First-principles data

According to HSE, a (110) thin film of AgAuMg2 (film thickness ~9 Å) (remark: doubtful) has a workfunction of 3.98 eV.
At the MS-PBEl level, a (001) thin film of CrW (~12 Å thick, outermost W replaced by V) (remark: doubtful) shows a workfunction of 3.38 eV.
At the r2SCAN+SOC level, the Nb3TiC2P2(11-20) surface in No. 156 (slab thickness = 8.1 Å) shows a workfunction of 4.04 eV.
According to HSE, the (001) surface of PtPd2Cu in Cmcm (3.8 Å film) has a workfunction of 5.03 eV.
At the r2SCAN+rVV10 level, the FeRuTiGe(1 1 0) surface in No. 216 (slab thickness = 4.2 Å) (remark: doubtful) shows a workfunction of 4.17 eV.
At the GGA-PBEsol level, the Pd2Pt8Rh(1 0 0) surface in No. 12 (slab thickness = 6.8 Å) shows a workfunction of 5.12 eV.
At the GGA-PBEsol level, the FeNi3(11-20) surface in No. 166 (slab thickness = 6.2 Å) shows a workfunction of 4.51 eV.
At the TASK level, the Fe2NpGe2(1 0 0) surface in No. 139 (slab thickness = 4.0 Å) (remark: doubtful) shows a workfunction of 4.26 eV.
According to HSE, the Zn2CuY3(1 0 1) surface in No. 123 (slab thickness = 6.6 Å) has a workfunction of 3.68 eV.
According to HSE, the CuYSi(11-20) surface in No. 187 (slab thickness = 12.2 Å) has a workfunction of 3.98 eV.
According to r2SCAN+rVV10, the NiLaGeN(1 0 0) surface in No. 129 (slab thickness = 5.7 Å) has a workfunction of 3.02 eV.
According to vdW-DF, the CoMnVSi(1 1 0) surface in No. 216 (slab thickness = 7.9 Å) has a workfunction of 4.42 eV.
According to HSE, the BiHfMg(1 0 0) surface in No. 129 (slab thickness = 8.7 Å) has a workfunction of 3.93 eV.
At the SOGGA level, the (100) surface of Y4SiAs2Se in I-4m2 (5.7 Å film) shows a workfunction of 3.74 eV.
At the HSE level, the (001) surface of Co2PtNi2 in C2/m (12.1 Å film) (remark: doubtful: the run may have ended in a false, metastable or unconverged electronic or spin state) shows a workfunction of 3.89 eV.
At the BEEF-vdW level, the Ga2CuAu4Sr(10-10) surface in No. 166 (slab thickness = 6.3 Å) shows a workfunction of 4.16 eV.
At the GGA-PBEsol level, the SnPdAu2(1 0 0) surface in No. 119 (slab thickness = 8.2 Å) shows a workfunction of 4.78 eV.
According to HSE, the Pd4Pt5Rh(1 1 0) surface in No. 123 (slab thickness = 5.8 Å) has a workfunction of 5.43 eV.
According to r²SCAN, the ZnPdYb(0 0 1) surface in No. 62 (slab thickness = 3.9 Å) (remark: doubtful: the k-mesh, or the interpolation on it, may be too coarse) has a workfunction of 3.04 eV.
At the r²SCAN level, the (10-11) surface of Ca4Se3 in R-3m (10.6 Å film) shows a workfunction of 3.80 eV.
At the r²SCAN level, the Cl_Se defect in a sheet of MoSSe (1/12 substitution) (remark: doubtful) shows a workfunction of 4.17 eV.
According to SG4, the (110) surface of TaO2 in I41/a (10.2 Å film) has a workfunction of 3.54 eV.
According to HSE, the (10-10) surface of Sc3Ru2PdIn3 in P-62m (13.2 Å film) has a workfunction of 3.77 eV.
At the r²SCAN level, the (100) surface of TiCuGeSi in P4/nmm (9.0 Å film) shows a workfunction of 4.63 eV.
According to HSE, the (11-20) surface of Mg4Ag3Sn in R-3m (9.5 Å film) has a workfunction of 4.02 eV.
At the GGA-PBEsol level, the Al6Rh5Ru(0 0 1) surface in No. 71 (slab thickness = 12.6 Å) shows a workfunction of 4.85 eV.
According to GGA-PBEsol, the Al2CoTi(11-20) surface in No. 166 (slab thickness = 6.9 Å) has a workfunction of 3.83 eV.
At the r2SCAN+SOC level, the Mo5Ta2(10-11) surface in No. 166 (slab thickness = 11.4 Å) shows a workfunction of 3.87 eV.
According to HSE, a (0001) film of NbNi3 (about 13 Å thick, with Ti for the outermost Nb) has a workfunction of 4.71 eV.
According to PBEsol+SOC, a (110) thin film of LaSb (lanthanum antimonide) (~15 Å thick, outermost La replaced by Y) has a workfunction of 3.91 eV.
At the HSE level, the Mg2Ba3(1 0 1) surface in No. 123 (slab thickness = 4.2 Å) shows a workfunction of 2.54 eV.
At the r2SCAN+rVV10 level, the PdTi(1 1 0) surface in No. 123 (slab thickness = 21.7 Å) shows a workfunction of 4.19 eV.